DFT results

Formula	Space group	Functional	Result
monoclinic Ni11YSi	C2/m, monoclinic	r²SCAN	site moments (Y) -0.07 μB
tetragonal MoTi2	I4/mmm, tetragonal	r²SCAN	site moments (Ti) 0.36 μB; site moments (Mo) -0.15 μB
hexagonal PtZn3Eu4Ba4O15	P6_3mc, hexagonal	r²SCAN	site moments (Pt) -0.06 μB
tetragonal Rh6FeTa	P4/mmm, tetragonal	r²SCAN	site moments (Ta) -0.05 μB; site moments (Fe) 3.42 μB
tetragonal Bi4Ti4Hf	I4/m, tetragonal	r²SCAN	site moments (Hf) 0.34 μB; site moments (Ti) 0.88 μB; site moments (Bi) -0.06 μB
orthorhombic MnCu2Se4	Imma, orthorhombic	r²SCAN	site moments (Mn) 3.30 μB
tetragonal Pd6NiMg	P4/mmm, tetragonal	r²SCAN	site moments (Ni) 1.05 μB
tetragonal AlGaCo4Mn2	P4/mmm, tetragonal	r²SCAN	site moments (Co) 0.88 μB; site moments (Ga) -0.08 μB; site moments (Al) -0.10 μB
orthorhombic UMgSr2S5	Cmc2_1, orthorhombic	r²SCAN	site moments (U) 1.90 μB
monoclinic TaMn2Se6	C2/m, monoclinic	r2SCAN+rVV10	site moments (Mn) 3.50 μB; site moments (Ta) 0.17 μB
rhombohedral MnBeK2Cl6	R32, rhombohedral	r2SCAN+U+rVV10	site moments (Mn) 4.27 μB
cubic Fe6Sc12Sb	Im-3, cubic	r²SCAN	site moments (Sc) -0.20 μB; site moments (Fe) 2.00 μB